BiTeF (P6_3mc), +1% biaxial strain in the (0001) plane by PBE0-1/3+SOC → calculated VBM–CBM gap 2.09 eV
ZrTe2S6 (C2/m) by HSE06+D3(BJ) → calculated VBM–CBM gap 1.31 eV
LaPt3 (Pm-3m), on the lattice of LaSn3 by HSE → calculated VBM–CBM gap 0.00 eV
VPd3 (Pm-3m), +2.25% uniaxial strain along [111], other dimensions held by HISS (remark: not the ground state) → calculated VBM–CBM gap 0.00 eV
BaCdCu2Zn (I-4m2) by HSE → calculated VBM–CBM gap 0.00 eV
Y2IrSi (Amm2), -1% uniaxial strain along [001] by mBEEF → calculated VBM–CBM gap 0.00 eV
Al4CO4 (Cmc2_1), +2.25% uniaxial strain along [001], other dimensions held by HSE → calculated VBM–CBM gap 5.00 eV
Li2MgHgN2 (R3m) by r²SCANh → calculated VBM–CBM gap 0.39 eV
Sr2BaAl (P4mm) by GGA-PBEsol → calculated VBM–CBM gap 0.00 eV
3R-Lu2CCl2, at 4.5 GPa by rVV10 → calculated VBM–CBM gap 0.82 eV
InAlWO6 (P-31c), +3% biaxial strain in the (0001) plane, other dimensions held by HSE → calculated VBM–CBM gap 3.76 eV
Zr2SSeTe2 (P3m1) by DFT-LDA → calculated VBM–CBM gap 0.00 eV
Ba2Al4Si3Sn (P-4m2) by SG4 → calculated VBM–CBM gap 0.00 eV
Cd2Cu4S3Se3 (P3m1) by rVV10 → calculated VBM–CBM gap 0.00 eV
Lu3InC6N12 (R3) by HSE → calculated VBM–CBM gap 4.63 eV
Zr2N2Te (P63/mmc), at 15 GPa by HSE → calculated VBM–CBM gap 0.00 eV